{"formula": "La3GaO", "sg": "C2/m", "case": "(010) surface, 8.7 Å film", "xc": "PBEsol", "work function [eV]": 2.69}